{"compound": "Cu2Co9O11", "space_group": "I-4m2", "method": "r2SCAN+U", "remark": "the magnetic order is undecided", "magnetic moment [μB per atom]": 0.09}
{"compound": "Ag2HgSnSe4", "space_group": "Pc", "method": "r2SCAN+rVV10", "magnetic moment [μB per atom]": 0.00}
{"compound": "RbLi2YF6", "space_group": "Pmc2_1", "method": "r2SCAN", "magnetic moment [μB per atom]": 0.00}
{"compound": "V5F12", "space_group": "P2", "method": "r2SCAN+U", "remark": "the magnetic order is undecided", "magnetic moment [μB per atom]": 0.00}
{"compound": "HfFeP", "space_group": "Pnma", "method": "r2SCAN", "magnetic moment [μB per atom]": 0.00}
{"compound": "RbKAuAs", "space_group": "P2_1/m", "method": "r2SCAN+rVV10", "magnetic moment [μB per atom]": 0.00}
{"compound": "Nb5TcSi2", "space_group": "I4/mcm", "method": "r2SCAN", "magnetic moment [μB per atom]": 0.00}
{"compound": "spinel Sn3N4", "space_group": "Fd-3m", "method": "r2SCAN", "magnetic moment [μB per atom]": 0.00}
{"compound": "a-type KCuF3", "method": "HSE06", "magnetic moment [μB per atom]": 0.00}
{"compound": "TeO3", "space_group": "R-3c", "method": "r2SCAN+D4", "magnetic moment [μB per atom]": 0.00}
{"compound": "LuZnScTe4", "space_group": "Imma", "method": "r2SCAN+rVV10", "magnetic moment [μB per atom]": 0.00}
{"compound": "Ti2Co5Be3", "space_group": "R-3m", "method": "r2SCAN", "magnetic moment [μB per atom]": 0.00}